Calculated properties

DFT (PBEsol) run on HfAgZn2 (space group Immm) finished: volume = 16.0 Å³/atom
DFT (PBEsol) run on Ta5VN6 (space group P-6) (remark: doubtful) finished: resistivity at 300 K = 36.2 μΩ cm
PET-MAD-S 1.6 (machine-learned potential) run on MgCdSi2P4 (space group I-4) finished: lowest optical phonon at the zone centre (negative if imaginary) = 94.03 cm⁻¹, mean lattice thermal conductivity at 300 K = 12.77 W/(m K), lattice thermal conductivity across the c axis at 300 K = 13.27 W/(m K), lattice thermal conductivity along the c axis at 300 K = 11.77 W/(m K), mean lattice thermal conductivity at 300 K with a single isotope of each element = 13.11 W/(m K)
HSE12 run on CsRbK2Cd4As4 (space group C2/m) finished: volume = 32.1 Å³/atom
PET-MAD-S 1.6 (machine-learned potential) run on HfTaGaC (space group P-3m1) (remark: without LO-TO splitting) finished: highest zone-center phonon = 599 cm-1
LAK run on K2SeI4 (space group I4/mmm) finished: calculated band gap = 1.67 eV
PET-OMat-S (machine-learned potential) run on BaZrN2 (space group P4/nmm), at 4 gigapascals finished: volume = 17.9 Å³/atom
DFT (PBEsol) run on AuPd2Sn2Sb (space group R-3m), keeping the AuIn2Sn2Sb lattice finished: Drude plasma energy (mean over directions) = 4.981 eV, Drude plasma energy (in the basal plane) = 5.369 eV, Drude plasma energy (along c) = 4.096 eV, resistivity times mean free path, ρλ (mean over directions) = 14.07 10⁻¹⁶ Ω m², resistivity times mean free path, ρλ (in the basal plane) = 12.82 10⁻¹⁶ Ω m², resistivity times mean free path, ρλ (along c) = 17.50 10⁻¹⁶ Ω m²
DFT (PBEsol) run on Fr2K3I2Br3 (space group C2/m) finished: hole mass (harmonic mean over directions) = 1.400 m_e, shear modulus (Hill average) = 5.34 GPa, Young's modulus (Hill average) = 13.83 GPa, Poisson's ratio (Hill average) = 0.295, longitudinal speed of sound in a polycrystal = 2.158 km/s
DFT (r2SCAN) run on Zr4GeSi (space group I422), under biaxial strain of -4.5% in the (100) plane, other dimensions fixed (remark: without LO-TO splitting) finished: highest zone-center phonon = 368 cm-1
PET-OMAD-S (machine-learned potential) run on Ga4P2AsSb (space group I-4) finished: shear modulus (Hill average) = 41.08 GPa, Young's modulus (Hill average) = 102.1 GPa, elastic constant C11 = 103.9 GPa, elastic constant C12 = 46.49 GPa, elastic constant C13 = 47.91 GPa, elastic constant C33 = 102.0 GPa
hybrid DFT (HSE06) run on LiBaInSb2 (space group I-4m2) finished: calculated smallest direct gap = 0.545 eV
DFT-LDA run on AlBP2 (space group P-4m2) finished: volume = 15.5 Å³/atom
DFT (r2SCAN) run on MgCd3S2Te2 (space group Cm) finished: formation energy = -0.85 eV/atom
SCAN0 run on MgBeGe2P4 (space group I-4), under biaxial strain of +2% in the (110) plane, other dimensions fixed finished: calculated smallest direct gap = 2.759 eV
SG4 run on CsAlTe2 (space group I4/mcm) (remark: without LO-TO splitting) finished: highest zone-center phonon = 336 cm-1